[hybrid DFT (HSE06)] an N dangling bond (backed by three Ga) near the interface of Al2SiO5 on GaN(0001), 1.1 Å into the GaN from interface 2, the N face, (000-1), of GaN against Al2SiO5, total charge +1, reaction: among the atoms of N-H + H on an anion, a step that breaks N-H and O-H and forms N-H and O-H (remark: one path at one site in one model; a more direct path may be much lower; more than one step, with one saddle converged; not checked against measurements): transition-state energy relative to an isolated neutral dangling bond, gas-phase H2 and a hole at the valence-band maximum of GaN = -2.56 eV
[r2SCAN+rVV10 on r2SCAN geometries] initially bare W(110) after adding 14.2 F per nm², one impact of a neutral 15 eV Ar atom, incident along the normal, on a line that passes 1.68 Å from F 1.6 Å above the top and 1.37 Å from F 1.3 Å above the top, slab at 0 K, at the moment of the greatest force on the projectile (remark: not checked against measurements; one trajectory, not a mean): potential energy change ΔE_pot from the resting slab and far-off projectile = 8.65 eV
[r2SCAN+rVV10] hydroxylated α-Al2O3(1-102), with 4.1 terminal OH and 4.1 bridging OH per nm², gain peak (mostly the bend of OH bonded to three Al; the 2nd highest in wavenumber of 3 such) in the infrared difference spectrum (after less before, reacting groups only, field normal to the surface, 20 cm-1 line width) of the step O-H* + HfCl4 → O-HfCl3* + HCl, 1.2 nm² cell (remark: such values missed their lab check in r2SCAN+rVV10; the product may have lower forms): harmonic vibrational wavenumber ν̃ = 1212 cm^-1
[ωB97X-D3(BJ)] product complex of the gas-phase ligand exchange Co(Me-amd)2 + SiH2Cl2 → Co(Me-amd)Cl + SiH2ClN(C(CH3)(NCH3))(CH3), quartet; Me-amd: N,N'-dimethylacetamidinate: r_Co–N (bond cleaved in the reaction) = 2.04 Å, Co-N Mayer bond order (bond broken by the reaction) = 0.46, r_Si–Cl (bond cleaved in the reaction) = 2.82 Å, Si-Cl Mayer bond order (bond broken by the reaction) = 0.27, d(Co–Cl) for the bond formed by the reaction = 2.27 Å, MBO of the Co–Cl bond that forms in the reaction = 0.69
[PBEsol on rescaled r2SCAN geometries] TiSi2 [Fddd], self-supporting film (orientation (111), thickness 1.24 nm), with a the shortest axis and c the longest, 20 atomic layers, both faces Si-terminated and cut 0.28 Å above the next Si layer, with 4.4 N atoms/nm² adsorbed in an ordered layer on the top face, 300 K, current along [10-1] (remark: not checked against measurements): ballistic electrical conductance per unit transverse length = 5.52 G₀/nm, Sharvin conductance per unit cross section GSh/A = 0.346 ×10¹⁵ S/m², ballistic conductance per unit area relative to bulk = 0.591, σ/σ_bulk (same constant τ) = 0.279
[DFT (r2SCAN)] wurtzite AlN [P63mc], Li on Al's site next to interstitial H, charge +1, Cs symmetry, atom: the defect's Li, with 1 H, 4 N and 3 Al as neighbours (remark: the ground state's spin is unsure): Einstein frequency along the stiffest axis (all other atoms fixed) = 518 cm^-1, ν̃_E (intermediate-stiffness axis, all other atoms fixed) = 474 cm^-1, Einstein wavenumber along the softest principal axis (all other atoms fixed) = 412 cm^-1
[HSE06-D3(BJ)//r2SCAN+rVV10] bare α-quartz SiO2(0001), closed by siloxane bridges, etch step (*O)3SiF + HF(g) + HF(g) → (*O)2SiF2 + *OH + HF(g) (HF breaking the Si-O back bond, with a second HF as the proton's relay; once the site has reacted with 1 HF), 1.44 nm² cell (remark: r2SCAN+rVV10 missed its lab check on barriers; a better way to the gas may need less): overall activation energy (maximum energy rise from any state to any later state, desorption included) = 0.92 eV
[DFT (r2SCAN)] a-InGaZnO (In:Ga:Zn = 1:3:6), Zn atom (bonded to 2 O and 1 H; to 3 O without the defect; 1.45 Å from the defect) at an O vacancy holding one H (charge -1; as H on metal; the missing O was bonded to 1 Ga and 3 Zn; nearest metals Zn at 1.5 Å, Ga at 1.7 Å, Zn at 2.0 Å, Zn at 2.3 Å and Ga at 3.4 Å) (remark: such values missed their lab check; a learned potential made the glass; metals trap two of the electrons, and in HSE06 such forms are almost never as stable as charge +1): ⁶⁷Zn quadrupole coupling constant (C_Q) = -10.3 MHz, electric field gradient asymmetry parameter = 0.60
[B3LYP-D4/C-PCM] the third transition state in the aqueous cleavage of the Sc-O bond of Sc(OH)2(H2O)-OSi(OH)3 (a cluster model of a silicate of Sc) by HF with H3O⁺, 3 further explicit waters, etchant at 1 mol/L, its parts already together, a path on which the metal first binds the new group; at this point: Sc-O breaks: distance between the central Sc and the leaving O = 2.721 Å, magnitude of the unstable-mode frequency = 68 cm^-1
[RPBE on r2SCAN+rVV10 geometries] wurtzite ZnO(0001) thin film sandwiched between RhAl(110) electrodes under short-circuit conditions, 8 cation planes thick, CsCl-type RhAl strained to fit the film, abrupt single-domain model (remark: the same calculation in r2SCAN+rVV10 missed its lab check; the electrode is strained by up to 6.0%; carriers spilled into the film in r2SCAN+rVV10, so barriers and fields reflect a pinned band edge, not the interface; includes any change in the interface's bonding): n-type Schottky barrier for P away from the electrode relative to P toward it = -1.09 eV
[optB88-vdW on rev-vdW-DF2 geometries] clean ruthenium (10-10) surface, ordered monolayer of the amine C6H7N (R-NH2 → RNH2*, R = phenyl) (remark: not checked against measurements; a small difference, which magnifies errors; at one density or more, a ring has leant over, and binds through its carbons): reaction energy ΔEr per molecule inserted into the monolayer (from 3.49 to 4.36 molecules/nm², negative if downhill) = -0.7 eV
[DFT-PBEsol] (-111) facet of monoclinic HfO2 hydroxylated to 2.3 terminal and 2.3 bridging OH sites per nm², band of the antisymmetric Hf-O stretch of O bonded to three Hf and Mo (mixed with the symmetric Mo-F stretch of F bonded to Hf and Mo; the 2nd highest in wavenumber of 3 such; one mode per cell) at the reacting site after the step O-MoF5* + H2O → O-MoF4(OH)* + HF (earlier: MoF6 binds at O-H and loses F as HF), 1.3 nm² cell (remark: not checked against measurements; other bonds also changed, which the equation doesn't show; the product may have lower forms): infrared band strength per cell for out-of-plane polarisation = 2.3 km/mol
[DFT (r2SCAN)] InGaZnO4 in the amorphous phase, O atom (bonded to 4 Zn; 2.78 Å from the defect) at an O vacancy with one H 4.0 Å away (charge -1; as H on metal; the missing O was bonded to 1 In, 1 Ga and 1 Zn; the metals nearest to the vacant site are Ga at 1.4 Å, In at 1.7 Å, Zn at 2.2 Å, Zn at 3.3 Å and In at 3.5 Å) (remark: not checked against measurements; a learned potential made the glass; metals trap two of the electrons, and in HSE06 such forms are almost never as stable as charge +1; without the cell's charged background, about 0.2 eV higher per unit of positive charge; with the core hole its sign may differ): initial-state O 1s core-level binding energy shift relative to the O average in the defect-free film = 0.19 eV, O 1s BE shift (initial state only, same atom, defective minus pristine) = 0.00 eV
[PBEsol ΔSCF on r2SCAN+rVV10 geometries] amorphous Si3N4 with 4.3 F and 4.3 NH per nm², C atom (bonded to H, N and C; one of 2 alike) of intact adsorbed pyridine, coverage 0.86 per nm² (remark: not checked against measurements; one small patch, and a learned potential made the glass; the surface is metastable, as it has a lower form; less sure, as electrons probably drifted into a level that the hole pulls down): core-level C 1s binding-energy shift relative to C bonded to H, N and C in gaseous pyridine = 0.37 eV
[HSE06 on r2SCAN geometries] Ga-Zn-O in the amorphous phase (Ga:Zn at. ratio 5:1), Zn atom (bonded to 5 O; to 4 O without the defect; 3.56 Å from the defect) at an O vacancy holding one H (charge +1; as H on metal; the missing O was bonded to 3 Ga; nearest metals Ga at 1.6 Å, Ga at 1.9 Å, Ga at 2.3 Å, Ga at 3.2 Å and Ga at 3.6 Å) (remark: such values missed their lab check; a learned potential made the glass; includes a lasting rearrangement of the glass): ⁶⁷Zn quadrupole coupling constant (C_Q) = 10.5 MHz
[HSE06 on r2SCAN geometries] Al interstitial in a-As2Se3, charge +1, Fermi level at mid-gap, mean over cells' lowest sites (remark: not checked against measurements; a learned potential made the glass; the guest binds to a flaw of the glass in some cells): E_sol (ref. free Al atom) = -4.99 eV
[r2SCAN+rVV10] porous organosilicate glass (SiCOH) with two methyl groups to three Si (modelled as Si27C18O45H54), reaction Si-O + CH3OH → Si-OCH3 + H-O of one molecule with one Si-O bond, mean over 3 typical bonds (remark: this method missed its lab check on reaction energies; the glass is a bond-switching model): product-state energy with the free molecule plus empty glass as the zero of energy (negative = more stable) = 0.08 eV
[LC-ωPBE-D3(BJ)/SMD//B3LYP-D4] aqueous reaction HOCl + H14Si9 (SMILES [SiH2]1[SiH]2[SiH2][SiH]3[SiH2][SiH]1[SiH2][SiH]3[SiH2]2) → HCl + H14OSi9 (SMILES O[Si]12[SiH2][SiH]3[SiH2][SiH]([SiH2][SiH]1[SiH2]3)[SiH2]2), undissociated molecules at 1 mol/L in pure water, no explicit solvent (remark: checked against only a few measurements): Gibbs free energy change for the reaction at 25 °C = -314.3 kJ mol⁻¹
[hybrid DFT (HSE06)] 3C-SiC [F-43m], Mn incorporated on the Si sublattice, net spin 2 μB at charge +1 and 3 μB at charge 0 (remark: the carrier changes its orbital on the way; such barriers missed their lab check, and real ones can be far lower): Marcus activation energy for electron capture by the defect in charge state +1 = 0.34 eV, ΔEb for hole capture, q = 0 (classical, from potential energy curves along the configuration coordinate) = 0.64 eV, Marcus hole-capture barrier, q = 0 = 0.40 eV
[ωB97M-V//r2SCAN+rVV10] 6-fold site of α-AlF3(01-12), ligand transfer F* + CCl4 → Cl* + CFCl3, which hands Cl to a top Al atom (originally bonded to 6 F), 1.92 nm² cell (remark: r2SCAN+rVV10 missed its lab check on barriers; a higher saddle may lie on the way; the barrier may be largely the molecule's release from another site; the saddle may be that of another motion): energy barrier of the back reaction from the adsorbed products = 0.79 eV
[DFT (r2SCAN)] In-Zn-O in the amorphous phase (In:Zn at. ratio 5:1), O atom (bonded to 2 In and 2 Zn; 2.68 Å from the defect) at an O vacancy holding two H (charge +2; as one H on metal and a hydroxyl; the missing O was bonded to 3 In; nearest metals In at 2.0 Å, In at 2.1 Å, In at 2.3 Å, Zn at 3.4 Å and In at 3.6 Å) (remark: such values missed their lab check; a learned potential made the glass; the sign means little, as η is near 1): oxygen-17 quadrupolar coupling C_Q = 1.02 MHz, electric field gradient asymmetry parameter = 0.91
[DFT (r2SCAN)] Ga-Zn-O in the amorphous phase (Ga:Zn at. ratio 1:1), Zn atom (bonded to 4 O; 2.99 Å from the defect) at an O vacancy (charge 0; the missing O was bonded to 2 Ga and 1 Zn; nearest metals Zn at 1.5 Å, Ga at 1.6 Å, Ga at 2.5 Å, Zn at 3.0 Å and Ga at 3.3 Å) (remark: not checked against measurements; a learned potential made the glass; with the core hole its sign may differ): initial-state Zn 1s core-level binding energy shift relative to the Zn average in the defect-free film = 0.27 eV, Zn 1s BE shift (initial state only, same atom, defective minus pristine) = 0.27 eV
[r2SCAN+rVV10] SiMe2(NMe2)2 adsorbed on fluorinated anatase TiO2(101), with 5.2 terminal F and 5.2 bridging F per nm², coverage 0.86 per nm², intact (remark: the gap nearly closes, so it's sensitive to the cell and method): deformation energy of the substrate = 0.32 eV, energy cost of distorting the adsorbate from its free geometry to its adsorbed geometry = 0.17 eV, interaction energy of the strained adsorbate and surface in the distortion/interaction analysis = -1.53 eV, nonlocal dispersion component of E_ads = -0.45 eV
[DFT (r2SCAN)] Ge, pair made of a Ga substitutional and the O interstitial, at the measured lattice, charge -1, C1 but nearly Cs symmetry, atom: the defect's O, with 2 Ge as neighbours: bond angle θ(Ge-O-Ge) = 131 deg
[PBEsol with a finer k-mesh on r2SCAN+rVV10 geometries] a shorted capacitor of wurtzite Al0.67Sc0.33N (0001) on Mo(110) and under Ti-ended TiN(111), 8 cation planes thick, ordered alloy with zigzag chains of the rarer cation, bcc Mo and rock-salt TiN strained to fit the film, abrupt single-domain model, polarized away from the top interface (remark: the same calculation in HSE06 missed its lab check; the top electrode is strained by up to 5.6%): n-type Schottky barrier with polarisation pointing away from the interface = 0.52 eV, electron Schottky barrier height with polarization pointing toward the interface = 1.20 eV, hole Schottky barrier height with polarization pointing away from the interface = 2.36 eV, Φp (P pointing toward the interface) = 1.67 eV
[ωB97X-D3(BJ)] transition state of the gas-phase protolysis Sc(Me-amd)3 + N2H4 → Sc(Me-amd)2(NH2NH) + HMe-amd, singlet path; HMe-amd: N,N'-dimethylacetamidine, Me-amd: N,N'-dimethylacetamidinate: breaking scandium–nitrogen bond distance = 2.24 Å, Sc–N Mayer BO (bond being broken) = 0.47, breaking hydrogen–nitrogen bond distance = 1.27 Å, H–N Mayer BO (bond being broken) = 0.56, Sc-N distance (forming bond) = 2.19 Å, forming-bond Sc-N Mayer BO = 0.81
[PBEsol on HSE06 geometries] m-ZrO2, pair made of N incorporated on the O sublattice and Si incorporated on the Zr sublattice, charge +2, spin 1/2, on the O site with 3 Zr at a mean 2.09 Å, about C1 symmetry, nucleus: Si with 4 O at 1.71 to 1.79 Å and 1 N at 1.84 Å, part of the defect, 1.84 Å from the atom with the most spin: integrated spin magnetization in the atom's Voronoi volume = 0.000 electrons
[DFT (r2SCAN)] amorphous In-Ga-Zn oxide (In:Ga:Zn = 1:3:2), Zn atom (bonded to 4 O at 1.94 to 2.06 Å), defect-free, quenched sample 8 (remark: such values missed their lab check; a learned potential made the glass): ⁶⁷Zn quadrupole coupling constant (C_Q) = -18.5 MHz, electric field gradient asymmetry parameter = 0.83
[DFT (r2SCAN)] ZrB2 [P6/mmm], Pd_i diffusion: q_Bader(Pd) at the transition state = -0.75 e, μ(Pd) at the transition state = 0 Bohr magnetons, saddle-point relaxation volume = 26.1 Å^3, shortest Pd-B interatomic distance at the saddle point = 1.91 Å, shortest Pd-Zr interatomic distance at the saddle point = 2.26 Å
[hybrid DFT (HSE06)] cristobalite-like GeSe2 [I-42d], W interstitial, with the pure elements as reservoirs (remark: a lower state may be missing; a hybrid suits this metal reservoir poorly; not checked against measurements): ΔEf(q = -1) with the Fermi energy at the VBM = 4.99 eV, ΔEf(q = -2) with the Fermi energy at the VBM = 6.74 eV, ΔEf(q = -3) with the Fermi energy at the VBM = 8.67 eV, ΔEf(q = -4) with the Fermi energy at the VBM = 10.91 eV
[r2SCAN+rVV10//rev-vdW-DF2] gas–solid reaction 5 Mo(C6H6)2(g) + Si3H8(g) → Mo5Si3(s) + 10 C6H6(g) + 4 H2(g) (remark: this method missed its lab check, putting depositions too far uphill): reaction energy without zero-point or thermal corrections = -11.30 eV, ΔrG at 200 °C, pi = 1 bar for every gas = -16.57 eV, ΔrG at 300 °C, pi = 1 bar for every gas = -17.64 eV, ΔrG at 400 °C, pi = 1 bar for every gas = -18.70 eV
[LC-ωPBE-D3(BJ)/SMD//B3LYP-D4] Si-H bond cleavage in SiH2(CH3)-H, a cluster model of H-rich SiC or SiCO, by aqueous HF2⁻, 3 further explicit waters, etchant at 1 mol/L, associative path (remark: this method missed its lab check; the change with temperature is unreliable): log10 of the per-bond transition state theory rate in s⁻¹ at 80 °C in 1 M etchant = -0.8